[HSE06 on r2SCAN geometries] a-InGaZnO4 (cooling rate 270 K/ps), O atom (bonded to 1 In, 1 Ga and 2 Zn; 2.39 Å from the defect) at interstitial H (charge -1; as H on metal; nearest metals Ga at 1.6 Å, Ga at 2.2 Å, In at 2.2 Å, Ga at 2.8 Å and Zn at 3.0 Å) (remark: such values missed their lab check; a learned potential made the glass; usually not the lowest form at this charge): quadrupole coupling C_Q of ¹⁷O = -2.44 MHz
[transition-state theory on optB88-vdW//r2SCAN+rVV10] bare (110) face of molybdenum, reaction MoO2Cl2 → MoO2Cl* + Cl* at a full inhibitor layer of benzotriazole (bound by benzotriazole → C6H5N3*; 2.0 per nm²), less one molecule per cell,, 1.54 nm² supercell, gas pressure 10 Pa (remark: not checked against measurements; an upper limit; with estimated vibrations): log10 of the net rate per site in s⁻¹, ignoring competing reactions (250 °C) = 4.2, log10 of the net rate per site in s⁻¹, ignoring competing reactions (400 °C) = 4.2, log10 of the net rate per site in s⁻¹, ignoring competing reactions (550 °C) = 4.1
[HSE06 ΔSCF on r2SCAN+rVV10 geometries] β-Si3N4(0001) (6.0 NH2/nm², 6.0 NH/nm²), surface N atom (bonded to 2 Si, and to Hf of the adsorbate; 1.5 Å below the adsorbate-free surface's top heavy atom) beside the adsorbed product of the step N-HfCl3* + NH3 → N-HfCl2(NH2)* + HCl (earlier: HfCl4 binds at N-H and loses Cl as HCl), adsorption density 0.67 nm⁻² (remark: its lab check passed, but had no case like this; the product may have lower forms): core-level N 1s binding energy (from the vacuum level of the adsorbate-free surface, calibrated to one measured line) = 399.82 eV, core-level N 1s binding-energy shift (relative to the substrate's own line) = -0.62 eV
[HSE06 on r2SCAN+rVV10 geometries] 5-layer WSe2 with AbA BcB AbA CaC AbA stacking, registry given bottom first, anions in caps (remark: not checked against measurements): theoretical band gap = 1.63 eV
[RPBE + harmonic transition-state theory on rescaled rev-vdW-DF2 geometries and vibrations] outward diffusion of N at the Ru(0001) surface, 1.7 N atoms/nm², from its most stable site up to 2.15 Å deep to that on the surface: log10 of the rate constant in s⁻¹ (200 °C) = 7.8, log10 of the rate constant in s⁻¹ (300 °C) = 8.7, log10 of the rate constant in s⁻¹ (400 °C) = 9.4
[rev-vdW-DF2//r2SCAN+rVV10] bare α-Al2O3(0001), etch step (*F)2(*O)3AlF → the surface without it + AlF3(g) (AlF3 leaving; once the site has reacted with 3 HF), 1.37 nm² cell (remark: not checked against measurements; it's only for a move to another site; the saddle may be that of another motion): activation barrier = 3.56 eV
[r²SCAN] near-interface O vacancy in Si2N2O/Si(001), interface 2, depth 1.8 Å into a-Si2N2O, 2 silicon neighbors (remark: one site in one model; a lower state of another sort isn't counted; the same calculation in HSE06 missed its lab check): effective correlation energy U (charge +1) = 0.71 eV
[rev-vdW-DF2] nickel atom replacing molybdenum in a free-standing 2H-MoSe2 monolayer (remark: not checked against measurements): formation energy when neutral (from fcc Ni and bcc Mo) = 3.72 eV
[PBEsol ΔSCF on r2SCAN geometries] anatase TiO2 (I4_1/amd), Al atom occupying a Ti lattice site (Al_Ti), charge -1, atom: O with 2 Ti at 1.90 Å and 1 Al at 1.92 Å, 1.9 Å from the defect (remark: such values missed their lab check): core-level O 1s binding-energy shift (relative to the perfect crystal) = -0.10 eV
[LDA on r2SCAN+rVV10 geometries] Sr substituting for Hf paired with an O vacancy at the 180° domain wall on (010) in polar orthorhombic (Pca2₁) HfO2, wall: tetragonal pattern retained and polar layers in register, charge: 0, defect positions: (0, 0, 0) and (0.25, -0.25, -0.25) in nonpolar parent cell, site: O (CN 3), wall area per complex: 53 Å² (remark: not checked against measurements; the defect's form is only metastable; the defect changes its form as the wall passes): size of its energy difference between the two domains = 0.369 eV
[optB88-vdW//r2SCAN+rVV10] bare (110) face of tungsten, reaction HfCp(NMe2)3 → C11H22HfN3* + H* (by C-H scission; HfCp(NMe2)3 = (cyclopentadienyl)tris(dimethylamido)hafnium) at a full inhibitor layer of 1,2,4-triazole (bound by triazole → C2H3N3*; 2.7 per nm²), less one molecule per cell,, slab cell with a surface area of 1.48 nm² (remark: not checked against measurements): transition-state energy (relative to the separated reactants) = -1.58 eV, activation barrier (from the adsorbed state) = 0.50 eV, shift of the transition-state energy by the inhibitor (inhibited less uninhibited surface, each at its best site) = 0.94 eV, reaction energy (from the separated reactants to the adsorbed products) = -2.82 eV
[rev-vdW-DF2] BH adsorbed on Co(0001), lateral cell area: 0.85 nm²: work function (21.2 per nm²) = 4.91 eV, mean Bader charge per adsorbate (21.2 per nm²) = 0.07 e, work function (23.5 per nm²) = 4.56 eV, mean Bader charge per adsorbate (23.5 per nm²) = 0.01 e
[PBE0-D3(BJ)] gas-phase reaction AlH2Br → AlHBr + H (remark: not checked against measurements): reaction enthalpy at 298 K = 327.4 kJ/mol, reaction entropy at 298 K and 1 bar = 120 J/(mol K)
[ωB97M-V//ωB97X-D3(BJ)] bond cleavage in isolated SiCl(OH)2⁻ giving SiCl(OH)⁻ + OH (remark: not checked against measurements): dissociation energy at 0 K = 5.09 eV
[r2SCAN+rVV10] bare monoclinic ZrO2(-111), F atom (in ClF; bonded to Cl, and to Zr of the surface) of reacted ClF3 (split into ClF (on O and Zr) and 2 × F (on Zr)), coverage 0.75 per nm² (remark: other products may be lower): bond length F-Cl = 1.73 Å, bond length F-Zr (to the surface) = 2.54 Å, height above the adsorbate-free surface's top heavy atom = 1.3 Å
[rev-vdW-DF2] Al(C2H5)F* → AlF* + C2H5* on the Al-terminated γ-TiAl (110) surface: Al-C distance in the transition state (breaking bond) = 2.67 Å, magnitude of the transition state's imaginary frequency (rigid slab) = 48 cm-1, net Bader charge on the adsorbate in the transition state = -0.94 e, zero-point correction to the forward barrier = -0.02 eV
[ωB97M-V//ωB97X-D3(BJ)] removal of one neutral oxygen atom from gaseous WOCl4(OH2)⁻ to leave WCl4(OH2)⁻ (remark: not checked against measurements): dissociation energy at 0 K = 7.09 eV
[HSE06-D3(BJ)//r2SCAN+rVV10] α-cristobalite SiO2(101) with 4.9 single silanols per nm², reaction O-SiMe2(NMe2)* + O3 → O-SiMe(NMe2)(CH2-OOOH)* (oxidant's insertion; following O-H* + SiMe2(NMe2)2 → O-SiMe2(NMe2)* + HNMe2; the grafted Si is bonded to one O of the surface), 1.63 nm² cell (remark: not checked against measurements; one determinant describes ozone poorly): transition-state energy (relative to the separated reactants) = 0.62 eV, reverse barrier = 2.34 eV
[ωB97X-D3(BJ)] gaseous CoCl(OH), name: chloro(hydroxo)cobalt: Co-Cl distance = 2.105 Å, Co-O distance = 1.744 Å, Cl-Co-O angle = 173 degrees
[ωB97M-V/SMD//B3LYP-D4] the aqueous cleavage of the Si-Ge bond of SiH2F-GeH3 (a cluster model of SiGe) by HF2⁻, 3 further explicit waters, etchant at 1 mol/L, associative path (remark: this method missed its lab check): electronic energy of the reactant complex relative to the separated reactants = -29.2 kJ/mol, electronic energy of the first intermediate relative to the separated reactants (adduct) = -51.2 kJ/mol, electronic energy of the second transition state relative to the separated reactants (Si-Ge breaks) = -6.5 kJ/mol, electronic energy of the second intermediate relative to the separated reactants (with the bond broken and a new group on the center) = -13.7 kJ/mol, electronic energy of the third transition state relative to the separated reactants (Si-F forms and H transfer) = -13.3 kJ/mol, electronic energy of the third intermediate relative to the separated reactants (with the bond broken and a new group on the center) = -41.3 kJ/mol
[HSE06] LaRhIn (P-62m), after r2SCAN structural relaxation: ballistic conductance per area (across the (0001) plane) = 0.506 ×10¹⁵ S/m², ballistic conductance per area (across the (10-10) plane) = 0.334 ×10¹⁵ S/m², ballistic conductance per area (across the (11-20) plane) = 0.337 ×10¹⁵ S/m², ballistic conductance per area (across the (10-11) plane) = 0.493 ×10¹⁵ S/m²
[vdW-DF2] H2O adsorbed on TiN(111), with a full layer of O in the places of the next N, coverage 1.08 per nm², intact (remark: not checked against measurements; the slab relaxes otherwise than in r2SCAN+rVV10; an idealized termination): adsorption energy (negative if bound) = -0.65 eV
[HSE06 on r2SCAN+rVV10 geometries] antipolar orthorhombic (Pbca) Hf0.5Zr0.5O2 with Co on 9.38% of the cation sites and compensating vacancies on 4.69% of the O sites, stress-free, one quasi-random Zr15Hf14Co3O61 cell (remark: not checked against measurements): highest filled level relative to the polar Pca21 phase's (aligned at the anions) = -0.16 eV, lowest empty level relative to the polar Pca21 phase's (aligned at the anions) = 0.32 eV
[ωB97M-V//ωB97X-D3(BJ)] gaseous MoCp2H⁻, anion of: bis(cyclopentadienyl)hydridomolybdenum: ground-state spin multiplicity = 1
[DD-r2SCAN + one-dimensional multiphonon theory with HSE06 coupling] alpha-GaN, Si atom occupying a N lattice site (Si_N), total spin moment of 2 μB in the +1 charge state and 1 μB in the 0 charge state (remark: one charge is never the lowest (negative U); the same atoms are lower as another defect; from an extrapolated curve; such values missed their lab check badly, and real capture can be far faster): direct multiphonon capture cross-section at 300 K (hole capture at charge 0) = 3.8e-18 cm²
[ωB97M-V//ωB97X-D3(BJ)] gas-phase electron-impact dissociative ionization e + CoHCl → CoH⁺ + Cl + 2e (remark: not checked against measurements): thermochemical threshold energy at 0 K = 12.00 eV
[LAK on r2SCAN geometries] Be-doped InAs (F-43m, 6.25% of In sites substituted, 1.1×10²¹ cm⁻³), non-SOC calculation, ordered array of charge-neutral dopants, undoped r2SCAN+rVV10 cell parameters (remark: not checked against measurements): shift of the valence band edge on doping (aligned at the host's cores) = 0.070 eV, spectral weight kept by the valence band edge = 96 %, share of the valence band edge on Be = 0.8 %, shift of the conduction band edge on doping (aligned at the host's cores) = 0.100 eV, spectral weight kept by the conduction band edge = 100 %, share of the conduction band edge on Be = 2.1 %
[transition-state theory with Eckart tunneling on PBE0-D3(BJ)//ωB97X-D3(BJ)] reaction CrO2Cl2(g) + Si2H6(g) → CrO2(SiH3)Cl(g) + SiH3Cl(g) (remark: not checked against measurements): log10 of the rate constant in cm³ molecule⁻¹ s⁻¹ (100 °C, high-pressure limit) = -34.0, log10 of the rate constant in cm³ molecule⁻¹ s⁻¹ (200 °C, high-pressure limit) = -29.9, log10 of the rate constant in cm³ molecule⁻¹ s⁻¹ (300 °C, high-pressure limit) = -27.2, log10 of the rate constant in cm³ molecule⁻¹ s⁻¹ (400 °C, high-pressure limit) = -25.3
[PBE0-D3(BJ)//ωB97X-D3(BJ)] gas-phase ion-pair formation e⁻ + AsH2(OSiMe3) → AsH2⁻ + OSiMe3⁺ (rearranged) + e⁻ (remark: not checked against measurements): thermochemical threshold energy at 0 K = 8.17 eV
[harmonic transition-state theory on r2SCAN+rVV10//rev-vdW-DF2] SiO* → O* + Si* on Al/Ni-terminated NiAl(110) (remark: the same calculation in rev-vdW-DF2 missed its lab check on barriers): log10 of the forward rate constant in s⁻¹ (200 °C) = 6.5, log10 of the forward rate constant in s⁻¹ (300 °C) = 7.6, log10 of the forward rate constant in s⁻¹ (400 °C) = 8.3, log10 of the backward rate constant in s⁻¹ (300 °C, per site at unit coverages) = 8.9, log10 of the reaction probability per collision from the gas (300 °C) = 0.0
[PBEsol ΔSCF on r2SCAN+rVV10 geometries] amorphous HfO2 with 6.7 OH groups/nm², C atom (bonded to H, O and 2 C) of intact adsorbed AlMe2(OiPr), adsorption density 0.84 nm⁻² (remark: not checked against measurements; one small patch, and a learned potential made the glass): core-level C 1s binding-energy shift (relative to C bonded to H, O and 2 C in gaseous AlMe2(OiPr)) = -1.19 eV
[CCSD(T)//ωB97X-D3(BJ)] gas-phase reaction between BCl3 and SiF2 yielding the insertion product BCl2SiClF2: reaction enthalpy at 298 K = -141.9 kJ/mol